Computed values

When a neutral Ag-on-Cu antisite in Ag2CuAl2 (R3m, no. 160) (35-atom cell, from the pure elements) is calculated with r²SCAN+SOC (remark: doubtful: it includes the strain energy of another functional's geometry), the formation energy is 0.05 eV.
We ran r²SCAN on a neutral Ni-on-In antisite in PdNiAuIn (Pmmm, no. 47) (32-atom cell, from the pure elements) and found that its formation energy is 1.76 eV.
We ran SG4 on a neutral native N interstitial in Ti6CN (P-31c, no. 163) (48-atom cell, from the pure elements) (remark: doubtful: it includes the strain energy of another functional's geometry) and found that its formation energy is -4.04 eV.
We ran r²SCAN-L on a neutral native Ba interstitial in Na16Ba6N (Im-3m, no. 229) (46-atom cell, from the pure elements) (remark: doubtful: it includes the strain energy of another functional's geometry) and found that its formation energy is 0.78 eV.
When a neutral interstitial H atom in Zr6AuBi2 (P31m, no. 157) (27-atom cell, from the pure elements) is calculated with r²SCAN, the formation energy is -0.60 eV.
We ran GGA-PBEsol on a neutral Ti-on-Zr antisite in Zr2TiNi4Sb4 (I-42m, no. 121) (33-atom cell, from the pure elements) and found that its formation energy is 0.37 eV.
When a neutral vacant Ag site (site 6 of 7) in Ag14GaSn (Amm2, no. 38) (32-atom cell, from the pure elements) is calculated with HSE (remark: doubtful: it includes the strain energy of another functional's geometry), the formation energy is 0.38 eV.
When a neutral Zr-on-Se antisite (4-fold site) in ScZr4Se8 (R-3m, no. 166) (26-atom cell, from the pure elements) is calculated with optB86b-vdW (remark: doubtful: it includes the strain energy of another functional's geometry), the formation energy is 3.57 eV.
When a neutral Cd vacancy in CdZn3O4 (P21) (32-atom cell, from the pure elements) is calculated with r²SCAN, the formation energy is 4.79 eV.
We ran vdW-DF2 on a neutral vacant C site (site 2 of 3) in Ti6Cr2C3N5 (P1, no. 1) (32-atom cell, from the pure elements) (remark: doubtful: it includes the strain energy of another functional's geometry) and found that its formation energy is 0.90 eV.
When a neutral Ba vacancy in BaLaNiBiO6 (Cm) (40-atom cell, from the pure elements) is calculated with GGA-PBEsol, the formation energy is 7.10 eV.
When a neutral interstitial C atom in Ca2Rh3Ni (R-3m, no. 166) (24-atom cell, from the pure elements) is calculated with MACE-MPA-0 (machine-learned potential) (remark: doubtful: the cell, or its vacuum, may be too small for this result), the formation energy is 0.54 eV.